Calculated properties

| Formula | Symmetry | Case | Theory | Remark | Result |
|---|---|---|---|---|---|
| CH2CCH2 adsorbed on Ir(111) | - | - | detailed balance with unit sticking on RPBE//rev-vdW-DF2 | the same calculation in rev-vdW-DF2 missed its lab check on binding energies | log10 k_des(200 °C) in s⁻¹ 2.0; log10 k_des(300 °C) in s⁻¹ 4.7; log10 k_des(400 °C) in s⁻¹ 6.6 |
| bare W(110) | - | reaction HfCpCl3 → C5H4Cl3Hf* + H* (by C-H scission; HfCpCl3 = trichloro(cyclopentadienyl)hafnium) at a full inhibitor layer of butanethiol (bound by BuSH → C4H9* + S* + ½ H2; 2.7 per nm²), 1.48 nm² cell, gas at 10 Pa | transition-state theory on rev-vdW-DF2//r²SCAN+rVV10 | not checked against measurements; the inhibitors move aside, over an unknown barrier; with estimated vibrations | activation energy for reaction out of the adsorbed state from the Arrhenius equation at 250 °C 1.18 eV; log10 of the rate constant from the adsorbed state in s⁻¹ at 250 °C 0.8; log10 of the reverse rate constant in s⁻¹ at 250 °C 3.8; base-10 logarithm of the reactive sticking coefficient, 250 °C -11.5 |
| YGaI | P3̄m1 | r2SCAN structure | r2SCAN | without dispersion, so weakly bound layers or chains may lie too far apart | ⟨v_F⟩ 2.71 ×10⁵ m/s |
| NiAl(110) with 6.5 Cl per nm² on its terrace | - | etch step *NiCl + *Cl → NiCl2(g) (the Ni is an adatom, and takes Cl from the terrace), 0.92 nm² cell | RPBE//r²SCAN+rVV10 | not checked against measurements | activation energy barrier 0.10 eV |
| surface reaction SiH₂N(C(CH₃)(NCH₃))(CH₃)(ads) → Me-amd(ads) + SiH₂(ads) on RuSi(110) (CsCl structure type, Ru/Si termination) | - | Me-amd: N,N'-dimethylacetamidinate | optB88-vdW//rev-vdW-DF2 | the same calculation in rev-vdW-DF2 missed its lab check | forward barrier E_a,fwd, referenced to the adsorbed reactant 0.75 eV |
| gaseous Al(CF3)Cl2 | - | name: dichloro(trifluoromethyl)aluminium | ωB97X-D3(BJ) | - | Al–C distance 2.009 angstrom; centre-to-ligand Al–Cl distance 2.064 angstrom; smallest C–Al–Cl bond angle 118 degrees; largest C–Al–Cl bond angle 119 degrees; Cl–Al–Cl angle 123 degrees |
| gas-phase reaction AlBr3(PMe3) → AlBr3 + PMe3 | - | - | ωB97M-V//PBE0-D3(BJ) | this method missed its lab check | bond-breaking enthalpy at 298 K 149.0 kJ/mol; Gibbs energy change on reaction at 298 K and 1 bar 101 kJ/mol; Gibbs energy change on reaction at 500 K and 1 bar 65 kJ/mol; Gibbs energy change on reaction at 700 K and 1 bar 29 kJ/mol |
| free-standing (011) slab of polar orthorhombic (Pca21) Hf₀.₅Zr₀.₅O₂ with 3 cation layers | - | polar axis c, Hf and Zr in alternate planes, bare, faces named by its polarization as cut | one-shot HSE06 on r²SCAN+rVV10 orbitals and geometries | not checked against measurements | bulk energy of the parent phase with respect to monoclinic P21/c bulk 66.1 meV per cation |
| amorphous In-Ga-Zn oxide (In:Ga:Zn = 1:1:2) | - | Zn atom (bonded to 4 O; 3.85 Å from the defect) at interstitial H (charge -1; as H on metal; nearest metals Zn at 1.7 Å, Zn at 1.9 Å, In at 2.2 Å, Zn at 2.7 Å and Ga at 3.5 Å) | r2SCAN | not checked against measurements; a learned potential made the glass; usually not the lowest form at this charge; without the cell's charged background, about 0.2 eV higher per unit of positive charge; with the core hole its sign may differ | initial-state Zn 1s binding energy relative to the average for zinc in the defect-free film -0.15 eV; Zn 1s BE shift (initial state only, same atom, defective minus pristine) -0.05 eV |
| a-Si₃N₄ surface at coverages of 4.3 nm⁻² for NH₂ and 4.3 nm⁻² for NH | - | etch step (*N)2(*NH)Si(NH2) + H2O(g) → (*N)2(*NH)Si(OH) + NH3(g) (H2O replacing NH2), at the Si that starts bonded to N at 1.71, N at 1.71, N at 1.81 and N at 1.85 Å, whose 1.71 Å bond breaks, 1.16 nm² cell | r²SCAN+rVV10 | this method missed its lab check on barriers; its edge-sharing tetrahedra may be unusually reactive; one patch of a glass that a learned potential made; one site of one small amorphous model; other bonds change too; the surface is metastable, as it has a lower form | activation barrier relative to the adsorbed reactants 1.39 eV; ΔE_TS vs. isolated reactants 0.90 eV; activation barrier in the backward direction from an intermediate 2.40 eV |
| the reaction CCHCHCC* → CHCHCC* + C* on Mo(111) | - | - | rev-vdW-DF2 | this method missed its lab check; a much lower path may exist | forward barrier E_a,fwd, referenced to the adsorbed reactant 1.24 eV |
| gaseous 2-C4F6 | - | name: hexafluoro-2-butyne | PBE0-D3(BJ)//ωB97X-D3(BJ) | this method's mean absolute error is over its lab check's limit | adiabatic EA 0.99 eV |